| Compound | Space group | System | Method | Remark | Substitution energy [eV] |
|---|---|---|---|---|---|
| scandium gallium aluminum nitride Sc2GaAl2N5 | R3m | Hg at the Al position (site 2 of 2), 1 in 8 | r2SCAN meta-GGA | - | 8.0 |
| zirconium aluminum nitride Zr4AlN2 | Cmcm | O at the N position, 1 in 8 | MACE-MPA-0 (machine-learned potential) | - | -1.5 |
| cadmium mercury zinc sulfide Cd2HgZn3S6 | P3m1 | Sb at the S position (next to 1 Hg and 3 Zn), 1 in 18 | r²SCAN+D3(BJ)-ATM | doubtful: it includes the strain energy of another functional's geometry | 2.7 |
| Zr-Mn-Ga compound ZrMnGa5 | P4/mmm | Ta at the Zr position, 1 in 4 | DFT (PBEsol) | doubtful | 1.8 |